Within r²SCAN, cubic rhodium vanadium sulfide Rh₃VS₄ [P4̄3m, cubic] is found to have a density of states at the Fermi energy of 0.33 per eV per atom.
rhombohedral cesium calcium zinc fluoride Cs₄CaZn₃F₁₂ [R3̄m, rhombohedral] was studied in r²SCAN, where its electron effective mass m* equals 0.51 mₑ.
Ni4PtAl [C2/m] was studied in r²SCAN, where its ⟨V_Bader⟩(Ni) equals 11.6 Å3, its ⟨V_Bader⟩(Pt) equals 19.3 Å3 and its ⟨V_Bader⟩(Al) equals 5.0 Å3.
hexagonal BaYSi₄N₇ [P6₃mc, hexagonal] was studied in r²SCAN, where its single-crystal elastic constant C11 equals 334 GPa, its single-crystal elastic constant C12 equals 109 GPa, its single-crystal elastic constant C13 equals 97.8 GPa, its single-crystal elastic constant C33 equals 364 GPa and its single-crystal elastic constant C44 equals 114 GPa.
cubic francium copper americium chloride Fr₂CuAmCl₆ [Fm3̄m, cubic] was studied in r2SCAN+rVV10, where its magnetic moment equals 0.60 Bohr magnetons per atom.
Within r²SCAN, tetragonal magnesium zirconium iridium boride MgZr₂Ir₅B₂ [P4/mbm, tetragonal] is found to have a CIE 1976 lightness of 78, a CIELAB a* (+ red, − green) of -1, a CIE b* of 3 and a C*ab of 3.
Ag3Ti3S8 [R-3m] was studied in r²SCAN (remark: elastically unstable), where its single-crystal elastic constant C11 equals 116 GPa, its single-crystal elastic constant C12 equals 54.6 GPa, its single-crystal elastic constant C13 equals 59.5 GPa, its single-crystal elastic constant C33 equals 121 GPa, its single-crystal elastic constant C44 equals -1.6 GPa and its single-crystal elastic constant C14 equals 7.0 GPa.
rhombohedral Ag-In-Ga compound Ag₆InGa₈ [R3̄, rhombohedral] was studied in r²SCAN, where its unscreened Drude plasma energy equals 5.48 eV, its smallest principal Drude plasma energy ħω_p equals 4.04 eV, its lowest volume plasmon energy Ep equals 11.47 eV, its plasmonic quality factor −ε1/ε2 at 633 nm equals 0.93, its solar absorptance αs (opaque) equals 21 % and its daylight transmission at 10 nm thickness equals 15 %.